Calculated properties

DFT-HSE06 predicts that a Zn_Al-Ti_Al pair in wurtzite AlN (P63mc) (charge -1, spin 1/2, about Cs symmetry, nucleus: Al with 4 N at 1.84 to 1.90 Å, 3.12 Å from the atom with the most spin, mean of 2 alike) (remark: the isotropic part lacks core polarization) has a ²⁷Al isotropic hyperfine coupling constant of 6.14 MHz and a ²⁷Al dipolar hyperfine coupling b (A_∥ = a_iso + 2b) of 0.87 MHz.
DFT-HSE06 gives a Si_Al-Cl_O pair in sapphire (Al2O3) (charge +1, spin 1/2, about C1 symmetry, nucleus: Al with 5 O at 1.78 to 2.01 Å and 1 Cl at 2.12 Å, 4.1 Å from the atom with the most spin) (remark: this charge is never the stable one; the isotropic part lacks core polarization) a ²⁷Al isotropic hyperfine coupling constant of 20.2 MHz and a ²⁷Al dipolar hyperfine coupling b (A_∥ = a_iso + 2b) of 1.52 MHz.